| compound | symmetry | method | remark | result |
|---|---|---|---|---|
| La4NS3 | I4/mmm, No. 139 | r2SCAN | - | plasma frequency ω_p 4.77 eV; Fermi-surface rms average of v_F 6.87 ×10⁵ m/s; product of resistivity and mean free path 15.5 ×10⁻¹⁶ Ω m²; min. plasma freq. 4.26 eV; largest principal value of ω_p 5.01 eV; best-axis ρλ 14.1 ×10⁻¹⁶ Ω m² |
| Ba3In2Zn3 | Cmcm, No. 63 | r2SCAN | - | heat of formation -0.4 eV/atom |
| LaO15Sr4Ti5 | C2/m, No. 12 | r2SCAN+U | - | B_0 190 GPa |
| HgNa2O8S2 | C2/c, No. 15 | r2SCAN | - | 5d orbital population per Hg atom (occupied states) 9.9; band center ε_5d − E_VBM of occupied Hg states -4.53 eV; 3p orbital population per S atom (occupied states) 1.2; band center ε_3p − E_VBM of occupied S states -6.31 eV; 2p orbital population per O atom (occupied states) 4.9; band center ε_2p − E_VBM of occupied O states -3.09 eV |
| BaAmO3 (barium americate) | Imma, No. 74 | HSE06 | - | computed electronic band gap 1.9 eV |
| Ge3Ir4La2Sc | P-4m2, No. 115 | r2SCAN | - | reflectance at a wavelength of 450 nm 46 %; reflectance at a wavelength of 550 nm 44 %; reflectance at a wavelength of 633 nm 41 %; reflectance at a wavelength of 650 nm 40 % |
| BBaPRu2 | I4mm, No. 107 | r2SCAN | - | reflectance at a wavelength of 450 nm 39 %; reflectance at a wavelength of 550 nm 37 %; reflectance at a wavelength of 633 nm 39 %; reflectance at a wavelength of 650 nm 39 % |
| Ti2NbMo | Cmcm | r2SCAN | - | B_0 154 GPa |
| BaAg2SnAs | I4mm | r2SCAN+rVV10 | - | ε_2^inter(3 eV) 10; ε_2^inter(5 eV) 6.6 |
| AgBa2InO4 | P4/mmm, No. 123 | r2SCAN shifted to the HSE06 gap | - | computed energy difference ΔE (absorption onset minus band gap) 1.13 eV; direct absorption onset at α = 10 μm⁻¹ 4.19 eV; direct absorption coefficient at 589 nm 0.00 per μm; ideal solar conversion efficiency of a 0.5 micron thick PV cell without phonon-assisted absorption 0.8 % |
| In4GeS3 | Pmmn | r2SCAN+rVV10 | - | ε_2^inter(0.5 eV) 12; ε_2^inter(0.75 eV) 5.7; ε_2^inter(1 eV) 5.6; ε_2^inter(1.25 eV) 6.0; ε_2^inter(1.5 eV) 6.9; ε_2^inter(2 eV) 8.5 |
| BCaGe2Ru2 | P4/mmm, No. 123 | r2SCAN | - | C11 348 GPa; C12 96.1 GPa; C13 54.2 GPa; C33 240 GPa; C44 56.3 GPa; C66 113 GPa |
| struvite-type KMgAsO4·6H2O | - | r2SCAN+rVV10 | - | V_zz at the K nucleus 1.85 ×10²¹ V/m²; EFG asymmetry parameter η at the K site 0.67; unsigned quadrupole coupling constant (QCC) of K 2.70 MHz; highest pure quadrupole resonance frequency of potassium 1.45 MHz; V_zz at the Mg nucleus 0.52 ×10²¹ V/m²; EFG asymmetry parameter η at the Mg site 0.56 |
| Cl12FeFr4Sb | P4/mmm, No. 123 | HSE06 | - | largest sphere-integrated Fe moment magnitude 4.13 Bohr magnetons |
| Ac2(CN2)Se2 | C2/m | r2SCAN | - | energy separation between the two highest valence bands 0.26 eV |
| Au2Cl2Se | P-1, No. 2 | r2SCAN+rVV10 | - | heat of formation -0.3 eV/atom |
| Pb3Se6Tl2U | C2/m, No. 12 | r2SCAN+rVV10 | - | average QTAIM charge of Tl 0.53 e; average QTAIM charge of Pb 0.95 e; average QTAIM charge of U 1.95 e; average QTAIM charge of Se -0.98 e |
| Sr5W3O14 | Cc | r2SCAN | - | average QTAIM charge of Sr 1.64 e; average QTAIM charge of W 3.15 e; average QTAIM charge of O -1.26 e |
| MnPt2Zn8 | Immm, No. 71 | r2SCAN | metallic, and in good metals electrons carry most of the heat | B/G 3.65; longitudinal acoustic velocity 4.01 km/s; shear sound velocity 1.79 km/s; mean sound velocity v_m 2.02 km/s; characteristic Debye temperature Θ 247 K; minimum lattice thermal conductivity 0.71 W/m·K |
| Cl8H2KV | P-1, No. 2 | r2SCAN+rVV10 | - | energy above the ground-state hull 36 meV per atom; cohesive energy (E_coh) 2.97 eV/atom; mass density 2.17 g cm⁻³ |
| CeI6Mn | P-31m, No. 162 | r2SCAN+U+rVV10 | - | average spin moment per Mn atom including induced moments 5 Bohr magnetons |
| PdPt8 | I4/mmm, No. 139 | r2SCAN | - | cell volume per atom 15 Å³/atom |
| AlHf5Sn2 | I4/mcm, No. 140 | r2SCAN | - | reflectance at a wavelength of 450 nm 44 %; reflectance at a wavelength of 550 nm 44 %; reflectance at a wavelength of 633 nm 49 %; reflectance at a wavelength of 650 nm 49 % |
| CdH6Na2Os | P-3m1, No. 164 | HSE06 | - | computed direct gap E_g^dir 3.46 eV; computed E_g^SOC 3.11 eV; computed E_g^dir (with SOC) 3.34 eV |